Simulation summary

## Nb6MoRu in I4/mmm, (100) surface, 11.3 Å film
HSE06 results
calculated energy band gap: 0.00 eV

## tetragonal Mo<sub>2</sub>TaW in P4/mmm, (110) facet, 4.5 Å slab
HSE06 results
calculated energy band gap: 0.00 eV